Calculated properties

We ran transition-state theory on HSE06-D3(BJ)//r2SCAN+rVV10 on tetrakis(dimethylamido)hafnium adsorbed on a full inhibitor layer of acetic acid (bound by AcOH + OH* → C2H3O2* + H2O; 5.4 per nm²), less one molecule per cell, on amorphous Al2O3 with 7.2 OH/nm² (1.11 nm² cell) (remark: not checked against measurements; one patch of a glass that a learned potential made; the reference layer relaxed to a lower form; the slab has a lower form; with estimated vibrations) and found that its 150 °C rate constant for desorption as the intact molecule, as log10(k/s⁻¹) is 12.0.

When an inhibitor layer of pyridine (bound by pyridine → pyridine*) on amorphous Ta2O5 with 4.7 OH/nm² (1.27 nm² cell, 0.8 molecules per nm²) is calculated with transition-state theory on HSE06-D3(BJ)//r2SCAN+rVV10 (remark: r2SCAN+rVV10 missed its lab check on layers' densities and losses; one patch of a glass that a learned potential made; the slab has a lower form), the 150 °C rate constant for desorption as the intact molecule, as log10(k/s⁻¹) is 0.2, the 250 °C rate constant for desorption as the intact molecule, as log10(k/s⁻¹) is 3.4, the 350 °C rate constant for desorption as the intact molecule, as log10(k/s⁻¹) is 5.6 and the 450 °C rate constant for desorption as the intact molecule, as log10(k/s⁻¹) is 7.1.

When methoxo(methyl)bis(methylcyclopentadienyl)hafnium adsorbed on a full inhibitor layer of acetic acid (bound by AcOH → C2H3O2* + ½ H2; 7.6 per nm²), less one molecule per cell, on pristine Ru(0001) (1.57 nm² cell) is calculated with transition-state theory on optB88-vdW//r2SCAN+rVV10 (remark: not checked against measurements; with estimated vibrations), the 150 °C rate constant for desorption as the intact molecule, as log10(k/s⁻¹) is 10.3, the 250 °C rate constant for desorption as the intact molecule, as log10(k/s⁻¹) is 12.0 and the 350 °C rate constant for desorption as the intact molecule, as log10(k/s⁻¹) is 13.0.

When H2 adsorbed on amorphous TiO2 (OH density 4.1 nm⁻²) bearing the surface product of Mo(CO)6 → Mo(CO)5* + CO (1.46 nm² cell) is calculated with transition-state theory on ωB97M-V//r2SCAN+rVV10 (remark: not checked against measurements; one patch of a glass that a learned potential made), the 150 °C rate constant for desorption as the intact molecule, as log10(k/s⁻¹) is 12.5, the 250 °C rate constant for desorption as the intact molecule, as log10(k/s⁻¹) is 12.5, the 350 °C rate constant for desorption as the intact molecule, as log10(k/s⁻¹) is 12.5 and the 450 °C rate constant for desorption as the intact molecule, as log10(k/s⁻¹) is 12.5.

When H2 adsorbed on a full inhibitor layer of (dimethylamino)trimethylsilane (bound by SiMe3(NMe2) + H* → SiC3H9* + C2H7N; 2.8 per nm²) on amorphous SiO2 with 4.1 OH/nm² (1.45 nm² cell) is calculated with transition-state theory on HSE06-D3(BJ)//r2SCAN+rVV10 (remark: r2SCAN+rVV10 missed its lab check on layers' densities and losses; one patch of a glass that a learned potential made; the slab has a lower form), the 150 °C rate constant for desorption as the intact molecule, as log10(k/s⁻¹) is 11.7, the 250 °C rate constant for desorption as the intact molecule, as log10(k/s⁻¹) is 11.6, the 350 °C rate constant for desorption as the intact molecule, as log10(k/s⁻¹) is 11.5 and the 450 °C rate constant for desorption as the intact molecule, as log10(k/s⁻¹) is 11.5.

We ran transition-state theory on ωB97M-V//r2SCAN+rVV10 on tricarbonyl(trimethylenemethane)ruthenium adsorbed on a full inhibitor layer of benzenethiol (bound by PhSH + NH2* → C6H5S* + NH3; 3.4 per nm²), less one molecule per cell, on amorphous Si3N4 with 4.3×10¹⁴ cm⁻² NH2 and 4.3×10¹⁴ cm⁻² NH (1.16 nm² cell) (remark: not checked against measurements; one patch of a glass that a learned potential made; the slab has a lower form; with estimated vibrations) and found that its 150 °C rate constant for desorption as the intact molecule, as log10(k/s⁻¹) is 11.6 and its 250 °C rate constant for desorption as the intact molecule, as log10(k/s⁻¹) is 12.8.

When GeH4 adsorbed on Si(110), with one H on each top Si atom (1.25 nm² cell) is calculated with transition-state theory on ωB97M-V//r2SCAN+rVV10 (remark: not checked against measurements), the 150 °C rate constant for desorption as the intact molecule, as log10(k/s⁻¹) is 12.6, the 250 °C rate constant for desorption as the intact molecule, as log10(k/s⁻¹) is 12.8, the 350 °C rate constant for desorption as the intact molecule, as log10(k/s⁻¹) is 12.9 and the 450 °C rate constant for desorption as the intact molecule, as log10(k/s⁻¹) is 13.0.

We ran transition-state theory on rev-vdW-DF2//r2SCAN+rVV10 on bis(ethylcyclopentadienyl)ruthenium adsorbed on a full inhibitor layer of butylphosphonic acid (bound by BuPO3H2 + OH* → PC4H10O3* + H2O; 5.6 per nm²), less one molecule per cell, on Cu2O(100) surface bearing 5.6 bridging OH groups per nm², representing the native oxide of copper (1.43 nm² cell) (remark: not checked against measurements; the reference layer relaxed to a lower form; with estimated vibrations) and found that its 150 °C rate constant for desorption as the intact molecule, as log10(k/s⁻¹) is 12.0.

When HfI4 adsorbed on a full inhibitor layer of butanethiol (bound by BuSH → C4H9S* + ½ H2; 6.1 per nm²) on pristine Cu(111) (1.48 nm² cell) is calculated with transition-state theory on optB88-vdW//r2SCAN+rVV10 (remark: not checked against measurements; with estimated vibrations), the 150 °C rate constant for desorption as the intact molecule, as log10(k/s⁻¹) is 12.3.

When tetrakis(dimethylamido)hafnium adsorbed on a full inhibitor layer of acetic acid (bound by AcOH → C2H3O2* + ½ H2; 5.6 per nm²) on bare (100) face of TiN (1.78 nm² cell) is calculated with transition-state theory on optB88-vdW//r2SCAN+rVV10 (remark: not checked against measurements; its electronic state is in doubt; with estimated vibrations), the 150 °C rate constant for desorption as the intact molecule, as log10(k/s⁻¹) is 11.9.

When tricarbonyl(trimethylenemethane)ruthenium adsorbed on a full inhibitor layer of (dimethylamino)trimethylsilane (bound by SiMe3(NMe2) → SiC5H14N* + ½ H2; 2.0 per nm²) on pristine Co(0001) (1.47 nm² cell) is calculated with transition-state theory on rev-vdW-DF2//r2SCAN+rVV10 (remark: not checked against measurements; it binds more strongly between the inhibitors; rates may be too high at low temperature; with estimated vibrations), the 150 °C rate constant for desorption as the intact molecule, as log10(k/s⁻¹) is 12.1.

When dichlorobis(cyclopentadienyl)hafnium adsorbed on a full inhibitor layer of acetic acid (bound by AcOH → C2H3O2* + ½ H2; 7.4 per nm²) on pristine W(110) (1.48 nm² cell) is calculated with transition-state theory on r2SCAN+rVV10 (remark: not checked against measurements; with estimated vibrations), the 150 °C rate constant for desorption as the intact molecule, as log10(k/s⁻¹) is 12.4.